DFT results

With a mean-field microkinetic model on r2SCAN+rVV10//rev-vdW-DF2 (worse than guessing on published processes), we obtain for thermal ALD of ruthenium on Ru(0001) with Ru(PF3)5 as the precursor, followed by O2 and then NH3 (doses: 10 Pa for 2 s then 100 Pa for 10 s then 100 Pa for 10 s, with 5 s purges) (remark: this model missed its lab check; self-limited growth) a net Ru growth per cycle (400 °C) of 1.9 atoms/nm².